initially bare monoclinic HfO2(-111), after adsorbing 1.5 HBr per nm² (1.31 nm² cell) was studied in r²SCAN+rVV10 (remark: from a provisional projection), where its ICOHP(Br-Hf), mean for added Br bonded to 1 Hf equals -3.24 eV and its mean Br-Hf bond order (ICOBI) for added Br bonded to 1 Hf equals 0.56.